[r²SCAN] monoclinic Sc6As5Se (#12), (010)-oriented surface, 17.2 Å film: E_surf = 1.6 J/m²
[LDA] tetragonal Cu2ZnAsS4 (#121), Te_S center, 1 in 16 (remark: doubtful: it includes the strain energy of another functional's geometry): energy of substitution = 1.0 eV
[BEEF-vdW] tetragonal MnFe2Ni (#99), Cu_Ni center, 1 in 9 (remark: doubtful: it includes the strain energy of another functional's geometry): energy of substitution = 0.1 eV
[r²SCAN] Pd3Au8 (C2/m), (100) surface, 8.6 Å film: E_surf = 1.3 J/m²
[r²SCAN] orthorhombic MgCu2SiS2Se2 (#42), In_Si center, 1 in 4: a-axis lattice constant = 7.787 Å, b = 7.878 Å, length of lattice vector c = 10.80 Å, average of the 4 shortest interatomic distances from the doping site = 2.508 Å, relative change in mean atomic volume = 2.690 %
[LDA] monoclinic Sr3CoC3P2N (#6) (remark: doubtful: it includes the strain energy of another functional's geometry): formation energy = -0.4 eV per atom
[r²SCAN] orthorhombic RuBC (#38): mean atomic volume = 9 Å³ per atom
[r²SCAN] CoNi3Cu2Al6 (Amm2), Ga substituting for Al (next to 6 Al, 2 Cu and 6 Ni), 1 in 12: energy of substitution = 0.6 eV
[r2SCAN+SOC] orthorhombic La2Pt4InSi3 (#21), Ge_Si center (4-fold site), 1 in 9: mean density of states in a window of roughly ±0.4 eV centred on E_F = 0.472 states/eV per atom
[LDA] orthorhombic CdZnGeO4 (#63), V_O⁰ center (4-fold site), 28-atom cell, from the pure elements (remark: doubtful: it includes the strain energy of another functional's geometry): formation energy E_f = 4.0 eV
[r²SCAN] trigonal Ag2IrF6 (#162), Hg_Ag center, 1 in 6: energy of substitution = 0.0 eV
[PBEsol] monoclinic Sc2Te (#12), (100)-oriented surface, 7.5 Å film: average nearest-neighbor distance = 2.918 Å, vertical distance between the film's topmost and bottommost nuclei = 5.260 Å, shortest nearest-neighbor distance = 2.878 Å